DFT results

Calculations on substitutional Cd on the Al site in trigonal InGaAl2O6 (#164) (1 of 8 replaced) with HSEsol yield a theoretical widest gap in the density of states around E_F of 2.797 eV, a theoretical energy gap between occupied and unoccupied states of 0.475 eV, a net μ_spin per cell of 1 μ_B and a largest local magnetic moment (spin contribution) of 0.337 μ_B.
With RPBE, we obtain for the (11-20) surface of In3AlP4 (P3m1) (6.1 Å film) an ionisation energy of 5.31 eV.
Calculations on a 2D form of Ga4Te2SeS with PBE+D3(BJ) (remark: doubtful: it includes the strain energy of another functional's geometry) yield an enthalpy of formation of -0.38 eV/atom.
Calculations on Sb substituting for W in NbWS2Se2 (P-6m2) (25% Sb) with LDA (remark: doubtful) yield a density of states within about 0.4 eV of the Fermi energy of 0.544 states/eV per atom.
Calculations on a (11-20) slab of hexagonal W2CSi (#187) (10.4 Å thick film) with GGA-PBEsol yield a mean nearest-neighbour (NN) spacing of 2.216 angstrom, an extent of the slab's atomic coordinates along the surface normal of 9.141 angstrom and a shortest nearest-neighbor distance of 1.993 angstrom.
With MS2, we obtain for a (0001) slab of 4H hexagonal silver (16.3 Å thick film) a work function φ of 4.61 eV. When Ag (phase not stated) is measured, the work function is 4.3 eV (in vacuum).
Calculations on a (111) slab of L12 Pt3Mn (#221) (4.5 Å thick film) with GGA-PBE yield a mean nearest-neighbour (NN) spacing of 2.729 angstrom, an extent of the slab's atomic coordinates along the surface normal of 2.261 angstrom and a shortest nearest-neighbor distance of 2.724 angstrom.
With r²SCAN, we obtain for orthorhombic ordered W0.5Mo0.5N (#25) a mean atomic volume of 10.1 Å³ per atom.